[transition-state theory on optB88-vdW//r2SCAN+rVV10] amorphous Al₂O₃ with 7.2×10¹⁴ OH/cm², reaction MoCl5 → MoCl4* + Cl* at a full inhibitor layer of butylsilane (bound by SiH3(nBu) + H* → SiC4H11* + H2; 2.7 per nm²), lateral cell area 1.11 nm², under 10 Pa of gas (remark: not checked against measurements; an unconfirmed saddle; one patch of a glass that a learned potential made; the slab has a lower form; with estimated vibrations): log10 of the rate constant of the reaction from the adsorbed state in s⁻¹ (400 °C) = 4.8
[transition-state theory on optB88-vdW//r2SCAN+rVV10] bare Cu(111), reaction Zr(NMe2)4 → Zr(NMe2)3* + NMe2* (Zr(NMe2)4 = tetrakis(dimethylamido)zirconium) at a full inhibitor layer of butanethiol (bound by BuSH → C4H9S* + ½ H2; 6.1 per nm²), less one molecule per cell,, 1.48 nm² cell, gas at 10 Pa (remark: not checked against measurements; a higher saddle may lie on the way; a surface atom is drawn up, over an unknown barrier; an unconfirmed saddle; with estimated vibrations): log10 of the rate constant of the reaction from the adsorbed state in s⁻¹ (250 °C) = -24.0
[transition-state theory on optB88-vdW//r2SCAN+rVV10] amorphous SiO₂ with 4.1×10¹⁴ OH/cm², reaction [C2H3O2]* + AlMe3 → Me* + [C2H3O2]AlMe2 (AlMe3 = trimethylaluminium) at a full inhibitor layer of acetic acid (bound by AcOH + OH* → C2H3O2* + H2O; 3.4 per nm²), less one molecule per cell,, lateral cell area 1.45 nm², under 10 Pa of gas (remark: not checked against measurements; from a constrained structure, not a true saddle; one patch of a glass that a learned potential made; the slab has a lower form; with estimated vibrations): log10 of the rate constant of the reaction from the adsorbed state in s⁻¹ (250 °C) = 2.3
[transition-state theory on optB88-vdW//r2SCAN+rVV10] amorphous Ta2O5 with 4.7 OH per nm², reaction O-H* + MoO2Cl2 → O-MoO2Cl* + HCl at a full inhibitor layer of ethanol (bound by EtOH + OH* → C2H5O* + H2O; 4.7 per nm²), less one molecule per cell,, 1.27 nm² cell, gas at 10 Pa (remark: not checked against measurements; from a constrained structure, not a true saddle; one patch of a glass that a learned potential made; the products lie above the transition state; the slab has a lower form; with estimated vibrations): log10 of the rate constant of the reaction from the adsorbed state in s⁻¹ (400 °C) = 9.9
[transition-state theory on ωB97M-V//r2SCAN+rVV10] amorphous TiO₂ with 4.1×10¹⁴ OH/cm², reaction O-H* + Ru(tmm)(CO)3 → O-Ru(CO)3(tmm·H)* (Ru(tmm)(CO)3 = tricarbonyl(trimethylenemethane)ruthenium) at a full inhibitor layer of butylphosphonic acid (bound by BuPO3H2 + OH* → PC4H10O3* + H2O; 3.4 per nm²), lateral cell area 1.46 nm², under 10 Pa of gas (remark: not checked against measurements; from a constrained structure, not a true saddle; one patch of a glass that a learned potential made; with estimated vibrations): log10 of the rate constant of the reaction from the adsorbed state in s⁻¹ (250 °C) = -46.8
[transition-state theory on HSE06-D3(BJ)//r2SCAN+rVV10] monoclinic HfO₂(001) after amination to coverages of 3.8 nm⁻² bridging NH₂ and 3.8 nm⁻² bridging OH, reaction O-H* + SiMe3(NMe2) → O-SiMe3* + HNMe2 (SiMe3(NMe2) = (dimethylamino)trimethylsilane), lateral cell area 1.06 nm², under 10 Pa of gas (remark: r2SCAN+rVV10 missed its lab check on sticking probabilities; a lower path may exist; the slab has a lower form; with estimated vibrations): log10 of the rate constant of the reaction from the adsorbed state in s⁻¹ (250 °C) = -10.4
[transition-state theory on rev-vdW-DF2//r2SCAN+rVV10] clean Mo(110), reaction Mo(PhEt)2 → Mo(PhEt)* + PhEt* (Mo(PhEt)2 = bis(ethylbenzene)molybdenum) at a full inhibitor layer of ethanol (bound by EtOH → C2H5O* + ½ H2; 5.9 per nm²), lateral cell area 1.54 nm², under 10 Pa of gas (remark: not checked against measurements; from a constrained structure, not a true saddle; the inhibitors move aside, over an unknown barrier; the top may be a constrained point on the way into the layer; with estimated vibrations): log10 of the rate constant of the reaction from the adsorbed state in s⁻¹ (250 °C) = -24.8
[transition-state theory on rev-vdW-DF2//r2SCAN+rVV10] amorphous Si3N4 with 4.3 NH2 and 4.3 NH per nm², reaction MoOF4 → MoOF3* + F* at a full inhibitor layer of acetylacetone (enol) (bound by Hacac + NH2* → C5H7O2* + NH3; 3.4 per nm²), less one molecule per cell,, 1.16 nm² cell, gas at 10 Pa (remark: not checked against measurements; an unconfirmed saddle; its edge-sharing tetrahedra may be unusually reactive; one patch of a glass that a learned potential made; other bonds change too; the slab has a lower form; with estimated vibrations): log10 of the rate constant of the reaction from the adsorbed state in s⁻¹ (400 °C) = -4.4
[transition-state theory on rev-vdW-DF2//r2SCAN+rVV10] bare W(110), reaction Zr(NMe2)4 → Zr(NMe2)3* + NMe2* (Zr(NMe2)4 = tetrakis(dimethylamido)zirconium) at a full inhibitor layer of butanethiol (bound by BuSH → C4H9* + S* + ½ H2; 2.7 per nm²), 1.48 nm² cell, gas at 10 Pa (remark: not checked against measurements; from a constrained structure, not a true saddle; the inhibitors move aside, over an unknown barrier; the top may be a constrained point on the way into the layer; with estimated vibrations): log10 of the rate constant of the reaction from the adsorbed state in s⁻¹ (250 °C) = 0.0
[transition-state theory on rev-vdW-DF2//r2SCAN+rVV10] clean (100) surface of TiN, reaction [C4H9S]* + TiCl4 → Cl* + [C4H9S]TiCl3* at a full inhibitor layer of butanethiol (bound by BuSH → C4H9S* + ½ H2; 5.6 per nm²), lateral cell area 1.78 nm², under 10 Pa of gas (remark: not checked against measurements; a higher saddle may lie on the way; from a constrained structure, not a true saddle; the reference layer relaxed to a lower form; the top may be a constrained point on the way into the layer; with estimated vibrations): log10 of the rate constant of the reaction from the adsorbed state in s⁻¹ (250 °C) = -16.7